{"compound": "GaLiS₄Sn", "space_group": "I-4", "method": "DFT-r2SCAN", "formation energy [eV per atom]": -0.88}